| Crystal | Space group | Functional | Remark | Mixing enthalpy with respect to C2 Li2TaNbO6 and C2 Na2TaNbO6 [meV atom⁻¹] |
|---|---|---|---|---|
| NaLiTaNbO6 | C2 | r2SCAN | doubtful: it includes the strain energy of another functional's geometry | -0.992 |